Calculated properties

Crystal	System	Functional	¹¹B quadrupolar coupling constant C_Q [MHz]	Spin density integrated over the atom's Voronoi cell [electrons]
h-BN	complex formed by a B monovacancy and N on the B site (V(B)–N(B)), at the measured lattice, charge 0, spin 1/2, about Cs symmetry, nucleus: B with 3 N at 1.39 to 1.47 Å, 1.39 Å from the atom with the most spin	r2SCAN on HSE06 geometries	3.67	-0.006